optB88-vdW gives cubic TaRhNi4 in F-43m a density of states within about 0.4 eV of the Fermi level of 1.210 states/eV per atom.
DFT (r2SCAN) predicts that the V_Ga^{0} defect (next to 6 Mg and 3 Sc) in trigonal MgScGa in P31m (supercell of 27 atoms) has a density of states within about 0.4 eV of the Fermi level of 0.437 states/eV per atom.
TASK gives In substituting for Co in Heusler MnCo2Si in Fm-3m (6.25% In) a density of states within about 0.4 eV of the Fermi level of 0.290 states/eV per atom, a spin polarisation near the Fermi level of 27.96 %, a net spin moment of the cell of 43.84 μB and a largest spin moment on one atom of 3.521 μB.
r2SCAN+rVV10 predicts that tetragonal NbIrNiZn in I-4m2 (remark: doubtful: the average over energy may be far from the value at the Fermi level itself, and can even change the other way) has a density of states within about 0.4 eV of the Fermi level of 0.538 states/eV per atom.
hybrid DFT (HSE06) predicts that orthorhombic HfNb11 in Cmmm has a density of states within about 0.4 eV of the Fermi level of 1.155 states/eV per atom.
DFT (r2SCAN) gives orthorhombic Sc4SnBi in Imma a density of states within about 0.4 eV of the Fermi level of 0.764 states/eV per atom and an energy of mixing from Sc2Sn and Sc2Bi in the P4/nmm structure of -11.53 meV/atom.
r2SCAN+rVV10 predicts that the V_Sc^{0} defect in tetragonal Y2ScCu3 in P4/mmm (supercell of 24 atoms) has a density of states within about 0.4 eV of the Fermi level of 0.695 states/eV per atom.
TM predicts that the Mo_Al defect in B20 PdAl (1 of 16 replaced) has a density of states within about 0.4 eV of the Fermi level of 0.313 states/eV per atom.
r2SCAN+D3(BJ) gives the In_Ga defect in orthorhombic Au2GaSn2 in Cmc21 (1 of 6 replaced) a density of states within about 0.4 eV of the Fermi level of 0.271 states/eV per atom.
HSE12s gives orthorhombic Ga5NAs4 in Imm2 a density of states within about 0.4 eV of the Fermi level of 0.010 states/eV per atom.
BEEF-vdW predicts that the V_Co^{0} defect in orthorhombic CoNi3Cu4 in Cmm2 (supercell of 32 atoms) has a density of states within about 0.4 eV of the Fermi level of 1.031 states/eV per atom, a spin polarisation near the Fermi level of -49.31 %, a net spin moment of the cell of 8.805 μB and a largest spin moment on one atom of 1.688 μB.
MGGAC gives the Ga_Sn defect in tetragonal SrMgAlSn2 in I-4m2 (1 of 10 replaced) a density of states within about 0.4 eV of the Fermi level of 0.339 states/eV per atom.
DFT (r2SCAN) gives the Pd_Ag defect in tetragonal AgAl4 in I4/mmm (1 of 5 replaced) (remark: doubtful) a density of states within about 0.4 eV of the Fermi level of 0.300 states/eV per atom.
r2SCAN+SOC gives the Hg_Ga defect (site 2 of 3) in orthorhombic Ca2Zn3Ga4Si in C222 (1 of 12 replaced) a density of states within about 0.4 eV of the Fermi level of 0.247 states/eV per atom.
WC gives the Co_V^{0} defect in tetragonal VCo2Ga3 in P4/mmm (supercell of 24 atoms) (remark: doubtful: the run may have ended in a false, metastable or unconverged electronic or spin state) a density of states within about 0.4 eV of the Fermi level of 0.786 states/eV per atom, a net spin moment of the cell of 0.001 μB and a largest spin moment on one atom of 0.000 μB.
DFT (LDA) predicts that Ca3CoIn3Sn2 in P-62m has a density of states within about 0.4 eV of the Fermi level of 0.549 states/eV per atom.
SG4 gives the Pb_As defect (3-fold site) in hexagonal MoNiAs in P-62m (1 of 9 replaced) a density of states within about 0.4 eV of the Fermi level of 0.748 states/eV per atom.
DFT (r2SCAN) predicts that hexagonal BaSrAu6Ga4 in P6/mmm (remark: doubtful) has a density of states within about 0.4 eV of the Fermi level of 0.441 states/eV per atom.
r2SCAN+rVV10 gives tetragonal Mg2YPd5 in I4/mmm a density of states within about 0.4 eV of the Fermi level of 0.315 states/eV per atom.
DFT (r2SCAN) predicts that tetragonal VCrPt6 in P4/mmm has a density of states within about 0.4 eV of the Fermi level of 0.939 states/eV per atom, a spin polarisation near the Fermi level of 49.41 %, a largest spin moment on one atom of 3.374 μB, an orbital moment of the most magnetic element of 0.088 μB and an energy of mixing from VPt3 and CrPt3 in the Pm-3m structure of -18.05 meV/atom.
PBEsol+U gives hexagonal YNi3Si2 in P6/mmm a density of states within about 0.4 eV of the Fermi level of 0.658 states/eV per atom.
r2SCAN+SOC gives tetragonal Nb2MoCu in P4/mmm a density of states within about 0.4 eV of the Fermi level of 0.734 states/eV per atom.
HISS gives hexagonal Ca5Bi3O12 in P-62m a density of states within about 0.4 eV of the Fermi level of 0.110 states/eV per atom.
MS1 gives Nb substituting for Ta (next to 3 S and 3 Se) in Ta2Mo2S5Se3 in P3m1 (1 in 6) a density of states within about 0.4 eV of the Fermi level of 0.361 states/eV per atom.
hybrid DFT (HSE06) predicts that a neutral Li-on-Zr antisite (site 2 of 2) in LiZr3 in I4/mmm (32-atom cell) has a density of states within about 0.4 eV of the Fermi level of 0.891 states/eV per atom.
DFT (r2SCAN) predicts that the N_O defect (site 1 of 2) in 6H-BaRuO3 (1 of 18 replaced) has a density of states within about 0.4 eV of the Fermi level of 0.610 states/eV per atom.
hybrid DFT (HSE06) gives the Ag_Co defect in hexagonal TiCoSi in P-62m (1 of 9 replaced) a density of states within about 0.4 eV of the Fermi level of 0.335 states/eV per atom.
HISS gives a neutral Y interstitial in Y2Au3AgGa4 in P-4m2 (30-atom cell) a density of states within about 0.4 eV of the Fermi level of 0.286 states/eV per atom.
r2SCAN-L gives tetragonal ScPd12Sn3 in P4/mmm (remark: doubtful: the average over energy may be far from the value at the Fermi level itself, and can even change the other way) a density of states within about 0.4 eV of the Fermi level of 0.400 states/eV per atom.
BEEF-vdW predicts that the Cd_Ag defect in hexagonal Au3Ag2In3 in P63/mcm (1 of 8 replaced) has a density of states within about 0.4 eV of the Fermi level of 0.298 states/eV per atom.
HSE03 gives monoclinic In3NAsSb in Cm a density of states within about 0.4 eV of the Fermi level of 0.086 states/eV per atom.
DFT (r2SCAN) gives the Sb_Bi defect in tetragonal Mg2InBi in P4/mmm (1 of 8 replaced) a density of states within about 0.4 eV of the Fermi level of 0.350 states/eV per atom.